Task: estimate the the study of a defect in HSE06 (with r2SCAN+rVV10's lattice and size correction) result for Snᵢ in PbS in Cmcm.
Answer: depth of the defect donor level from the conduction band edge (HSE06 hybrid functional) 0.13 eV and HSE06 trap depth of the deepest defect level, relative to the nearest band edge 0.82 eV

Task: estimate the HSE06 result for ordered AlSb₀.₅As₀.₅ in P4̄m2.
Answer: calculated bandgap energy 1.3 eV

Task: estimate the r2SCAN result for NbMn₂ Laves phase.
Answer: shear modulus 100 GPa and tensile modulus 232 GPa

Task: estimate the r2SCAN+D4 result for Hf2Se3S3 in Pm.
Answer: layer exfoliation energy 15.3 meV Å⁻², ionisation energy of a free-standing layer 5.503 eV, isolated-layer net areal moment density m/A 0 μB per nm², calculated offset of the lowest direct gap above the band gap Eg in a free-standing single layer 0.00 eV and calculated bandgap difference ΔEg (isolated layer minus bulk crystal) 0.10 eV

Task: estimate the r2SCAN result for Ge in dilute solid solution in ordered Hf₀.₇₅Ti₀.₂₅N in R3̄m.
Answer: solution energy of Ge 2.95 eV, solution energy of Ge at the solubility limit 3.41 eV and change in supercell volume due to one Ge atom 15.5 Å3

Task: estimate the NEVPT2 result for MgTeO₄ in P2₁/c.
Answer: Ni²⁺ ³T_2 absorption band energy 0.927 eV, ³T1(F) crystal-field transition energy of divalent nickel 1.64 eV and Ni²⁺ ³T_1(P) band position 3.31 eV

Task: estimate the r2SCAN result for YCu in Pm-3m.
Answer: magnetization M 0.0 μB per atom

Task: estimate the G0W0 with the Bethe-Salpeter equation (from r2SCAN) result for YInO3 in P63cm.
Answer: G0W0-BSE energy of the first direct exciton 4.01 eV and calculated Eb of the optical-gap exciton 0.33 eV